DFT results

Q: What does r2SCAN+rVV10 give for SiMe2(NMe2)2 adsorbed on amorphous SiO2 with 4.1 Si-CH3 per nm² (coverage 0.69 per nm², intact) (remark: one small patch, and a learned potential made the glass)?
A: The minimum nonbonded N(ads)···H(surf) distance is 2.53 angstrom and the largest Δd(Si-N) on adsorption is 0.013 angstrom.